Computed values

lithium iron oxide Li3Fe2O5 in C2/m, #12
functional: r²SCAN+U
maximum local magnetic moment: 3.94 μB
magnetization: 0.13 T
E(lowest non-FM order) − E(FM): -35 meV per magnetic atom

Fe4AsSe7 in R3
functional: r2SCAN
maximum local magnetic moment: 1.57 μB
magnetization: 0.06 T
E(lowest non-FM order) − E(FM): 12 meV per magnetic atom

ThFe8Be4 in I4/mmm
functional: r2SCAN
maximum local magnetic moment: 2.59 μB
magnetization: 1.37 T
magnitude of the spin polarisation of the Fermi-level density of states: 24 %
E(lowest non-FM order) − E(FM): 57 meV per magnetic atom

cobalt molybdenum chloride CoMoCl5 in P4/n, #85
functional: r²SCAN+rVV10
maximum local magnetic moment: 2.43 μB
magnetization: 0.00 T

chromium vanadium fluoride CrVF5 in C2/c, #15
functional: r²SCAN+U
maximum local magnetic moment: 3.06 μB
magnetization: 0.00 T
E(lowest non-FM order) − E(FM): -2 meV per magnetic atom
expt.: saturation moment per atom = 0.123 μB

Mn4SiTe2 in I4/mmm
functional: r²SCAN+rVV10
maximum local magnetic moment: 3.94 μB
magnetization: 0.00 T

cesium chromium fluoride CsCrF4 in P-62m, #189
functional: r²SCAN+U+rVV10
maximum local magnetic moment: 2.34 μB
magnetization: 0.00 T
E(lowest non-FM order) − E(FM): -17 meV per magnetic atom

strontium iron chromium oxide Sr4Fe3CrO8 in P4/mmm, #123
functional: r2SCAN
maximum local magnetic moment: 3.34 μB
magnetization: 0.00 T
magnitude of the spin polarisation of the Fermi-level density of states: 97 %
E(lowest non-FM order) − E(FM): -104 meV per magnetic atom

LaMnO4 in I41/amd
functional: PBE
maximum local magnetic moment: 1.34 μB
magnetization: 0.00 T
E(lowest non-FM order) − E(FM): -11.5 meV per magnetic atom

cadmium neptunium oxide CdNpO4 in Cmmm, #65
functional: r2SCAN
maximum local magnetic moment: 0.94 μB
magnetization: 0.00 T
E(lowest non-FM order) − E(FM): -7 meV per magnetic atom

Li2NiF5 in P2/m
functional: r²SCAN+U
maximum local magnetic moment: 0.91 μB
magnetization: 0.00 T
E(lowest non-FM order) − E(FM): -50 meV per magnetic atom

Y4Ag4O9 in Cm
functional: r2SCAN
maximum local magnetic moment: 0.72 μB
E(lowest non-FM order) − E(FM): -27.5 meV per magnetic atom

Mn2Sb2O5 in C2, #5
functional: r²SCAN+U
maximum local magnetic moment: 3.99 μB
magnetization: 0.00 T
E(lowest non-FM order) − E(FM): -64.4 meV per magnetic atom

CoMoAs2O6 in I-42d, #122
functional: r²SCAN+U
maximum local magnetic moment: 2.53 μB
magnetization: 0.00 T
E(lowest non-FM order) − E(FM): -29 meV per magnetic atom

MnVO4 in P-1
functional: r²SCAN+U
maximum local magnetic moment: 3.28 μB
magnetization: 0.00 T
E(lowest non-FM order) − E(FM): -25.6 meV per magnetic atom

silver zirconium chloride AgZrCl7 in P-1, #2
functional: r²SCAN+rVV10
maximum local magnetic moment: 0.37 μB
magnetization: 0.00 T
E(lowest non-FM order) − E(FM): -15 meV per magnetic atom